Computed values

At the HSE06 on r²SCAN+rVV10 geometries level, halite-type ZnO with manganese replacing 16.7% of the host cations (zero stress, one Zn40Mn8O48 special quasirandom structure (SQS)) (remark: not checked against measurements) shows a highest occupied level relative to that of the wurtzite phase, aligned at the anions of 0.66 eV and a conduction-band offset relative to the wurtzite phase, aligned at the anions of 0.32 eV.

According to HSE06 on r²SCAN+rVV10 geometries, Li/Si co-substituted AlN in the layered hexagonal phase, kept flat, with cation-site fractions of 12.5% and 25%, respectively (zero stress, one Al30Si12Li6N48 special quasirandom structure (SQS)) (remark: not checked against measurements) has a highest occupied level relative to that of the wurtzite phase, aligned at the anions of -0.20 eV and a conduction-band offset relative to the wurtzite phase, aligned at the anions of -0.18 eV.